Calculated properties

crystal	case	method	maximum Cl–Ge–S valence angle [degrees]
gaseous GeCl3(SMe)⁻	doublet, anion of: trichloro(methanethiolato)germane	ωB97X-D3(BJ)	103